Calculated properties

Formula; Symmetry; Case; Functional; Result; lab value
zinc-blende CdS; -; -; SevenNet-l3i5 (machine-learned potential); "Voigt–Reuss–Hill shear modulus 15.32 GPa; Hill-averaged Young's modulus 41.94 GPa; elastic stiffness c11 65.21 GPa; elastic stiffness c12 47.35 GPa; elastic stiffness c44 21.99 GPa"; "CdS (P63mc): Young's modulus = 42 GPa; CdS (hexagonal, P63mc): shear modulus = 15 GPa (293 K, polycrystal average from single-crystal data)"
anatase-type SnO2; I41/amd; -; SevenNet-0 (machine-learned potential); "Voigt–Reuss–Hill shear modulus 39.79 GPa; Hill-averaged Young's modulus 108.7 GPa; elastic stiffness c11 247.5 GPa; elastic stiffness c12 71.65 GPa; elastic stiffness c13 105.8 GPa; elastic stiffness c33 165.8 GPa"; "SnO2 (P42/mnm): Young's modulus = 233 GPa; SnO2 (rutile, P42/mnm): shear modulus = 101.8 GPa"
wurtzite SiGe; P63mc; -; GFN1-xTB (tight binding); "Voigt–Reuss–Hill shear modulus 37.59 GPa; Hill-averaged Young's modulus 96.75 GPa; ΔE relative to P3̄m1 11.78 meV/atom"; -
trigonal NbTaHfC₃; P3̄m1; ordered, space group P3̄m1, 33% unlike pairs; PET-OMat-S (machine-learned potential); "Voigt–Reuss–Hill shear modulus 179.2 GPa; Hill-averaged Young's modulus 441.6 GPa; Γ-point frequency of the computational cell's topmost phonon branch 684.6 1/cm; energy relative to the P3m1 ordering 3.505 meV/atom"; -